At the r²SCAN+rVV10 level, an unsupported 6-cation-layer (001) slab cleaved from ferroelectric o-ZrO2 (Pca21) (polar axis c, 1×2 cell, with 2 × (OH⁻ added on the positive face and H⁺ added on the negative face), doped with 2 Y for Zr and 1 O vacancy per 53 Å² cell, dopants in the outermost cation layer at the polarization's positive face) (remark: this method missed its lab check; includes a lasting rearrangement of the host; the doped film is only metastable with the dopants in the middle; includes a rearrangement of a face with the dopants in the middle) shows a segregation energy from the film's middle (negative if favorable) of -0.174 eV per Y.